Computed values

Q: What does r²SCAN give for tetragonal ZrTa2W intermetallic (space group P4/mmm)?
A: The plasma frequency is 5.92 eV, the rms Fermi velocity is 4.22 ×10⁵ m/s, the resistivity times mean free path is 6.62 ×10⁻¹⁶ Ω m², the lowest plasma frequency is 4.85 eV, the highest plasma frequency is 6.39 eV and the resistivity times mean free path along best axis is 5.50 ×10⁻¹⁶ Ω m².

Task: estimate the r2SCAN+rVV10 result for KBi4S6 (space group Cmcm).
Answer: plasma frequency 2.68 eV, rms Fermi velocity 6.65 ×10⁵ m/s, resistivity times mean free path 50.2 ×10⁻¹⁶ Ω m², lowest plasma frequency 0.49 eV, highest plasma frequency 4.34 eV and resistivity times mean free path along best axis 19.9 ×10⁻¹⁶ Ω m²